DFT results

[PET-OMat-S (machine-learned potential)] PuI3 [Cmcm] (remark: doubtful: it includes the strain energy of another functional's geometry): ΔEf = -1.26 eV per atom; vs measured: formation enthalpy = -133 kcal/mol, or -1.44 eV/atom (298 K)
[DFT (r2SCAN)] FrLuS2 [P63/mmc], (11-20) surface, 6.0 Å film: surface energy σ = 0.61 J/m2
[PET-OMat-S (machine-learned potential)] Ru8V5TaSc2 [I4/mmm]: ΔEf = -0.33 eV per atom
[DFT (r2SCAN)] γ-MnP4: theoretical largest energy gap near the Fermi level = 0.755 eV, theoretical energy separation between the highest filled and lowest empty states = 0.755 eV; vs measured: MnP4 (monoclinic 8-layer (8L), C2/c): band gap = 0.28 eV (single crystal, thermal gap, twice the resistivity activation energy, resistivity vs temperature)
[DFT (r2SCAN)] W3MoCrN5 [P3m1], Ta substituting for W (site 2 of 3), 1 in 12: mean density of states in a window of roughly ±0.4 eV centred on EF = 0.620 states/eV per atom
[HSE06+D3(BJ)] CuNb2Se6 [C2/m], sheet, 2 layers: work function φ = 5.21 eV
[BEEF-vdW] RhZnLaGe2 [I-4m2]: mean density of states in a window of roughly ±0.2 eV centred on EF = 0.537 states/eV per atom
[DFT (PBEsol)] Ti3Co2 [P4/mmm] (remark: doubtful: two programs disagree under PBEsol): mean density of states in a window of roughly ±0.2 eV centred on EF = 1.033 states/eV per atom
[r2SCAN+rVV10] huanzalaite (WMgO4), point defect S_{O} (next to 1 W), 1 in 16 (remark: doubtful: it includes the strain energy of another functional's geometry): ΔE_sub = 4.66 eV
[DFT (r2SCAN)] SrMgPdSi2 [I-4m2], (100) surface, 8.5 Å film: average nearest-neighbour interatomic distance = 2.594 angstrom, separation of the film's two opposite outermost atomic planes = 6.523 angstrom, shortest interatomic distance = 2.303 angstrom
[DFT (r2SCAN)] BiMnSe2Br [Pnma], (001) facet, 12.7 Å film (remark: not the ground state): ionization potential (IP) = 4.48 eV
[SevenNet-0 (machine-learned potential)] Hf3Zr2Se6Te4 [P3m1], neutral Se vacancy (site 1 of 6), 45-atom cell, from the pure elements (remark: doubtful: it includes the strain energy of another functional's geometry): defect formation energy = 2.78 eV
[DFT-LDA] Sc3Sb2Te [P63/mmc], neutral point defect V_{Te}, 48-atom cell, from the pure elements (remark: doubtful: it includes the strain energy of another functional's geometry): defect formation energy = 4.41 eV
[DFT (PBEsol)] RbCrSnSe4 [Pm] (remark: doubtful: the moment doesn't fit the electron count, so bands are partly filled on this k-mesh): largest single-site spin moment (m_max) = 2.795 μ_B
[r2SCAN+rVV10] NbOBrI2 [C2/m], point defect Mo_{Nb}, 1 in 6: total magnetic moment per cell = 1 μ_B
[PET-OMat-S (machine-learned potential)] VWFe2 [P4/mmm]: compression modulus = 246 GPa